Calculated properties

self-trapped holes (a peroxide at charge +2) in amorphous In-Ga-Zn oxide (In:Ga:Zn = 2:1:2), localized on atoms a few Å from an O site at the valence-band maximum, starting distances O–Zn 1.91 and 1.95 Å, O–In 2.04 Å, O–Zn 2.22 Å
functional: r²SCAN
remark: a learned potential made the glass; not checked against measurements, and a related check on crystals missed; a single hole may be bound too weakly; one site in one model; the holes would rather be in the valence band
correlation energy U: -0.05 eV

shorted metal-ferroelectric-metal structure of Pca2_1 Hf0.5Zr0.5O2(001) with W(110) as top and bottom electrodes, 8 cation planes thick, ordered alloy, bcc W strained to fit the film, abrupt single-domain model, polarization counted from cubic fluorite, with Zr in place of all the outermost cations at its top interface
functional: LDA on r2SCAN+rVV10 geometries
remark: not checked against measurements; such voltages were far off in lab checks, mostly with the wrong sign
built-in potential difference at zero D field (electron SBH, top minus bottom): 0.04 V

alpha-quartz germania, N_O-Y_Ge pair, charge +1, spin 1/2, about C1 symmetry, nucleus: Y with 5 O at 2.05 to 2.81 Å and 1 N at 2.37 Å, part of the defect, 2.37 Å from the atom with the most spin
functional: HSE
remark: a lower, rearranged state exists
local spin population from Voronoi analysis: 0.005 electrons
net s-electron spin within the atom's projector augmented-wave sphere: -0.001 electrons
p-projected spin magnetization within the atom's PAW sphere: -0.001 electrons
integrated d spin density inside the atomic PAW sphere: 0.001 electrons
atomic f spin population ρf (PAW sphere): 0.002 electrons

cadmium telluride, F_Te, most stable geometry for each charge state
functional: HSE
remark: not checked against measurements
lowest of the three principal elastic dipole components, charge -1, Fermi level pinned to the VBM (positive = lattice dilation): -10.5 eV
P2 (principal elastic dipole components ordered P1 ≤ P2 ≤ P3, positive = expansive), q = -1, EF = E_VBM: -8.9 eV
P_max(q = -1, EF = E_VBM), largest eigenvalue of the elastic dipole tensor (positive = expansion): -5.4 eV

zinc oxide, Rh_Zn, most stable geometry for each charge state
functional: DD-r2SCAN
remark: not checked against measurements
relaxation volume in charge state +1 with the Fermi level at the valence band maximum: 8.0 Å^3
relaxation volume of the defect with charge +1, electron chemical potential at the CBM: 10.5 Å^3
∂E^f/∂ε_biax, (001) plane, tensile ε > 0, q = +1, EF = VBM: -183 meV/%
strain derivative of the defect formation energy under uniaxial tension along [100], charge state +1, Fermi level at the VBM: -50 meV/%

amorphous 3:2:1 indium-gallium-zinc oxide, O atom (bonded to 1 In, 1 Ga and 1 Zn; 2.78 Å from the defect) at interstitial H (charge -1; as H on metal; nearest metals Zn at 1.7 Å, In at 1.8 Å, In at 2.6 Å, In at 3.3 Å and Ga at 3.7 Å)
functional: LAK on r2SCAN geometries
remark: such values missed their lab check; a learned potential made the glass; usually not the lowest form at this charge
oxygen-17 quadrupolar coupling C_Q: 4.14 MHz

gaseous Al(EtCp)Me, name: (ethylcyclopentadienyl)(methyl)aluminium
functional: binary-encounter-Bethe (BEB) theory on G0W0 levels//ωB97X-D3(BJ)
remark: not checked against measurements
Maxwellian electron-impact ionization rate coefficient at Te = 2 eV: 1.8e-15 m³/s
Maxwellian electron-impact ionization rate coefficient at Te = 3 eV: 9.1e-15 m³/s
Maxwellian electron-impact ionization rate coefficient at Te = 5 eV: 4.5e-14 m³/s
Maxwellian electron-impact ionization rate coefficient at Te = 10 eV: 2e-13 m³/s

a single Fe adatom on bare TaC(100)
functional: RPBE
remark: the same calculation in r2SCAN+rVV10 missed its lab check on metal adatoms
adatom binding energy relative to the free atom (negative = bound): -2.611 eV

an As dangling bond (backed by two Ga and one As) near the interface of Al2O3 on As-terminated GaAs(001), 1.2 Å into the GaAs from interface 1, the upper As-terminated (001) face of GaAs against Al2O3, total charge 0, reaction: As• + H2 → As-H + H
functional: HSE
remark: one path at one site in one model; the dangling bond's spin starts on another atom; not checked against measurements
reaction energy ΔEr with non-interacting reactants and non-interacting products: 1.67 eV

zinc selenide, Sn_Zn, charge +2, atom: Sn with 4 Se at 2.56 Å, part of the defect
functional: r2SCAN ΔSCF
remark: such values missed their lab check, which had only other elements; less sure, as charge may have moved towards the hole
Sn 3d core-level shift with respect to Sn_Zn in the 0 charge state: 2.20 eV
final-state contribution to the Sn 3d core-level shift relative to Sn on the Zn site in charge state 0: -0.17 eV

4-atom Nb cluster on the Ir(111) surface, no reaction with the surface
functional: GGA-PBEsol
remark: the same calculation in r2SCAN+rVV10 missed its lab check
energy of the non-flat (heaped or upright) geometry referenced to the flat-lying geometry: 1.30 eV

amorphous 1:1:2 indium-gallium-zinc oxide, O atom (bonded to 2 In and 2 Zn; 3.58 Å from the defect) at interstitial H (charge -1; as a hydroxyl; nearest metals Ga at 2.3 Å, Ga at 2.4 Å, In at 2.8 Å, In at 2.8 Å and Zn at 2.9 Å)
functional: r²SCAN
remark: such values missed their lab check; a learned potential made the glass; it may ionize in a larger cell; metals trap two of the electrons, and in HSE06 such forms are almost never as stable as charge +1; includes a lasting rearrangement of the glass
oxygen-17 quadrupolar coupling C_Q: 2.27 MHz
quadrupolar asymmetry parameter ηQ: 0.37

(101)-oriented alpha-cristobalite SiO2 with 4.9 Q3 Si-OH surface sites per nm², band of the O-H stretch of weakly hydrogen-bonded OH bonded to Si and Zr (one mode per cell) at the reacting site after the step Zr-O-H* + HfCl4 → Zr-O-HfCl3* + HCl (earlier: ZrCl4 binds at O-H and loses Cl as HCl, then H2O replaces the grafted group's Cl with OH, releasing HCl (three times)), slab model with a cell area of 1.6 nm²
functional: r2SCAN+rVV10
remark: not checked against measurements; the product may have lower forms
IR intensity per cell with the field normal to the surface: 2.1 km/mol

amorphous 1:3:2 indium-gallium-zinc oxide, Ga atom (neighbours O at 1.80, 1.83 and 1.90 Å; H at 1.67 Å; nearest metal Ga at 3.15 Å; 1.67 Å from the defect) at an O vacancy holding one H (charge 0; as H on metal; the missing O was bonded to 2 Ga and 1 Zn; nearest metals Ga at 2.0 Å, Zn at 2.0 Å, Ga at 2.1 Å, Ga at 3.4 Å and Zn at 3.9 Å)
functional: LAK on r2SCAN geometries
remark: not checked against measurements; a learned potential made the glass; the isotropic part lacks core polarization; this form is never the stable one in HSE06
isotropic hyperfine parameter for ⁶⁹Ga: 141 MHz
smallest-magnitude principal value of the ⁶⁹Ga hyperfine tensor: 132 MHz
principal ⁶⁹Ga hyperfine coupling constant of intermediate magnitude: 133 MHz
largest-magnitude principal value of the ⁶⁹Ga hyperfine tensor: 158 MHz

amorphous 4:1:1 indium-gallium-zinc oxide, In atom (bonded to 5 O; 3.37 Å from the defect) at an O vacancy with one H 4.1 Å away (charge -1; as H on metal; the missing O was bonded to 3 In and 1 Ga; the metals nearest to the vacant site are In at 1.6 Å, In at 1.7 Å, In at 2.5 Å, In at 3.3 Å and In at 3.4 Å)
functional: r²SCAN
remark: such values missed their lab check, which had only other elements; a learned potential made the glass; it may ionize in a larger cell; metals trap two of the electrons, and in HSE06 such forms are almost never as stable as charge +1
C_Q(¹¹⁵In): 177 MHz
quadrupolar asymmetry parameter ηQ: 0.65

silicon, N_Si-S_Si pair, charge 0, spin 1/2, about C3v symmetry, nucleus: S with 3 Si at 2.31 Å, part of the defect, 2.31 Å from the atom with the most spin
functional: DD-PBE0 on HSE06 geometries
remark: the cell is far too small for this state; sensitive to the k-mesh
³³S quadrupolar coupling constant CQ: 24.9 MHz
local spin population from Voronoi analysis: 0.028 electrons